Computed values

a-Ca0.6Ta0.4O1.6/4H-SiC stack
functional: r²SCAN with hybrid band edges
remark: a learned potential made the glass
hole barrier: 3.27 eV

monolayer PtTeS stacked on monolayer HfNBr
functional: HSE06 with r²SCAN's spin-orbit shift
computed lower sheet's gap: 2.97 eV
computed upper sheet's gap: 1.23 eV

hexagonal GdInO3(11-20)/hexagonal LaSeF(10-12)
functional: r²SCAN+rVV10 with HSE06 band edges
remark: 4f levels left out
valence offset (film less substrate): -1.61 eV
conduction offset (film less substrate): -0.513 eV

cubic ScS(100)/cubic GaAs(100) interface
functional: r²SCAN+rVV10 with HSE06 band edges
remark: this method failed a lab check: a barrier's change between two metals on one substrate
electron barrier: 0.494 eV
hole barrier: 0.812 eV

cubic PbS(100)/cubic CdS(100) interface
functional: r²SCAN+rVV10
work of separation: 0.645 J/m²
shortest distance across: 2.64 Å
interface dipole: -0.385 eV

Pm-3m LuMg(110) on Cmc21 Gd3GaO6(110)
functional: r²SCAN+rVV10
remark: this method failed a lab check: work of separation
work of separation: 2.50 J/m²

tetragonal Ba4As2O(001)/tetragonal SrMoO4(001) interface
functional: r²SCAN+rVV10
work of separation: 0.818 J/m²
shortest distance across: 2.70 Å
interface dipole: -0.551 eV

tetragonal SrHBr(001)/cubic Si(100) interface
functional: r²SCAN+rVV10
work of separation: 0.453 J/m²
shortest distance across: 2.60 Å
interface dipole: -0.707 eV

CdS(000-1) contacted by YSi
functional: r²SCAN with HSE06 band edges
remark: this method failed a lab check: a barrier's change between two contacts on one III–V crystal; this method failed a lab check: a barrier's change between two nitrides or other such compounds on Si or Ge
electron barrier: 0.377 eV
hole barrier: 1.79 eV

hexagonal CuAlO2(10-10)/cubic Si(100) interface, fit 2
functional: r²SCAN+rVV10
work of separation: 1.34 J/m²
shortest distance across: 1.71 Å
interface dipole: -0.551 eV

Fm-3m Li2Se(111) on P63/mmc MoTe2(0001)
functional: r²SCAN+rVV10 with HSE06 band edges
valence offset (film less substrate): 0.293 eV
conduction offset (film less substrate): 2.76 eV

Cr(110) on ZrO2(111) (baddeleyite structure)
functional: r²SCAN+rVV10
remark: this method failed a lab check: a work of adhesion's change between two substrates
work of separation: 1.86 J/m²
work of adhesion (at most twice the metal's surface energy): 1.86 J/m²
contact angle: 114 degrees

hexagonal ZnS(0001)B [4H polytype]/cubic GaP(111)A interface, fit 2
functional: r²SCAN+rVV10
work of separation: 2.31 J/m²
shortest distance across: 2.27 Å
interface dipole: 0.722 eV

cubic HoTl(110)/tetragonal TlSe(211) interface
functional: r²SCAN+rVV10
remark: this method failed a lab check: work of separation
work of separation: 2.37 J/m²

hexagonal Sr(10-10)/trigonal CaMg2Bi2(10-11) interface
functional: r²SCAN+rVV10 with HSE06 band edges
remark: this method failed a lab check: a barrier's change between two metals on one substrate
electron barrier: 0.258 eV

AuZnAl [Fddd]
functional: DFT (r2SCAN)
density: 8.83 g/cm³
energy above competing phases: 33 meV/atom
cohesive energy: 3.14 eV/atom
states at Fermi level: 0.31 per eV per atom

bcc W(110)/orthorhombic Sr2PdO3(001) interface, fit 2
functional: r²SCAN+rVV10
shortest distance across: 1.86 Å
interface dipole: 2.20 eV

CaNi2P2 [I4/mmm], partner: Cu(111), face: (1 0 0)
functional: DFT (r2SCAN)
work of adhesion to Cu(111) by r2SCAN: 1.86 J/m²

hexagonal Zr(10-11)/fcc Au(110) interface, fit 3
functional: r²SCAN+rVV10
work of separation: 4.02 J/m²
shortest distance across: 2.76 Å
contact potential: -1.25 eV

rock-salt MgO(100)/SiC(100) (F-43m) interface, fit 2
functional: r²SCAN+rVV10
shortest distance across: 1.75 Å
interface dipole: -3.52 eV

P63/mmc Mg(0001) on R-3c LaAlO3(10-14), fit 3
functional: r²SCAN+rVV10 with HSE06 band edges
remark: this method failed a lab check: a barrier's change between two metals on one substrate
electron barrier: 0.914 eV
hole barrier: 4.33 eV

cubic ScNiSb(100)/monoclinic Ga2O3(100) interface
functional: r²SCAN+rVV10
work of separation: 0.946 J/m²
shortest distance across: 1.94 Å
interface dipole: -0.555 eV

Ni(001) in contact with CaF2(111)
functional: r²SCAN+rVV10
remark: this method failed a lab check: a work of adhesion's change between two substrates
work of separation: 0.610 J/m²
work of adhesion (at most twice the metal's surface energy): 0.609 J/m²
contact angle: 142 degrees

fcc Au(111)/cubic TbNiSb(110) interface
functional: r²SCAN+rVV10
shortest distance across: 2.61 Å
interface dipole: 1.55 eV